{"formula": "amorphous InGaZnO4", "case": "Zn atom (bonded to 4 O; to 5 O without the defect; 2.57 Å from the defect) at an O vacancy (charge +2; the missing O was bonded to 2 In and 2 Zn; nearest metals Zn at 2.1 Å, In at 2.3 Å, In at 2.4 Å, Zn at 2.6 Å and Ga at 3.2 Å)", "xc": "LAK on r2SCAN geometries", "remark": "such values missed their lab check; a learned potential made the glass", "QCC C_Q for Zn-67 [MHz]": 23.8}
{"formula": "methylated a-SiO2 slab modeling SiOCH, bearing 2.8 Si-CH3 groups and 1.4 OH groups per nm²", "case": "reaction O-H* + Mo(NMe2)4 → O-Mo(NMe2)3* + HNMe2 (Mo(NMe2)4 = tetrakis(dimethylamido)molybdenum), 1.45 nm² cell, gas at 10 Pa", "xc": "transition-state theory on r2SCAN+rVV10", "remark": "this method missed its lab check on sticking probabilities; its electronic state is in doubt; one patch of a glass that a learned potential made; the slab may have a lower form", "lg(r_net / s⁻¹) per site, competing pathways excluded, T = 150 °C": 4.2, "lg(r_net / s⁻¹) per site, competing pathways excluded, T = 250 °C": 4.1, "lg(r_net / s⁻¹) per site, competing pathways excluded, T = 350 °C": 3.8, "lg(r_net / s⁻¹) per site, competing pathways excluded, T = 450 °C": 3.1}